crystal; functional; valence band lineup (Bi₂Se₃O₁₀ measured from Bi₂O₂Se) [eV]
C2/c Bi2Se3O10(110) on I4/mmm Bi2O2Se(103); r2SCAN+rVV10 with HSE06 band edges; -1.72